Simulation summary

Formula  Symmetry  Theory  Remark  net spin moment [μ_B/atom]  lab value
Fe7SnN2  P4/mmm  r2SCAN  -  1.79  -
ordered K0.5Na0.5MgSi2O5F  C2/m  r2SCAN  -  0.00  -
NiVO4  C2/c  HSE06  -  0.00  -
TiW3  Fm-3m  r2SCAN  -  0.00  -
TbNiGa  Pnma  r2SCAN  4f moments left out  0.00  -
β-BiFeO3  Pnma  r2SCAN+U  -  0.00  BiFeO3 (perovskite): saturation moment per atom 0.01 μB (in a saturating field, 5 K, weak ferromagnetism of canted antiferromagnet, epitaxial film, SQUID magnetometry)
monoclinic LiMnO2  C2/m  HSE06  -  0.00  -
B6As  R-3m  r2SCAN  -  0.00  -
Mo2SbS2  P21/m  r2SCAN  -  0.00  -
Y2GeP  Cmcm  r2SCAN  -  0.00  -
V4O9  Pnma  r2SCAN  -  0.15  -
NaCu3Ni4O12  Im-3  r2SCAN  -  0.10  -
MgAl2SiN4  Pc  r2SCAN  -  0.00  -
Mn5Si3-type Nb5Si3  -  r2SCAN  -  0.00  -
MnGe2  I4/mcm  r2SCAN  -  0.00  -
Ca3Bi2Te6  R-3m  r2SCAN+U  -  0.00  -